DFT results

a layer of atomic F on the Ir(111) surface (5.2 × 10¹⁴ F atoms/cm²) was studied in rev-vdW-DF2 (remark: this method missed its lab check on pure metals; metastable, as a structure with another adatom moved lies lower), where its mean adsorption energy per F atom (F taken from gaseous HF minus ½ H2, negative if exothermic) equals 0.26 eV.
Within r2SCAN+rVV10 on rescaled rev-vdW-DF2 geometries, a layer of atomic F on the Si-terminated C54-TiSi2(111) surface (axes a < b < c, 4.4 F atoms/nm²) (remark: the same calculation in rev-vdW-DF2 missed its lab check on pure metals; the clean surface is partly reconstructed; metastable, as a structure with another adatom moved lies lower) is found to have a mean adsorption energy per F atom (F taken from gaseous HF minus ½ H2, negative if exothermic) of -1.18 eV.
a layer of atomic F on the stepped Mo(321) surface (5.4 × 10¹⁴ F atoms/cm²) was studied in RPBE on rescaled rev-vdW-DF2 geometries (remark: the same calculation in rev-vdW-DF2 missed its lab check on pure metals), where its mean adsorption energy per F atom (F taken from gaseous HF minus ½ H2, negative if exothermic) equals -1.66 eV.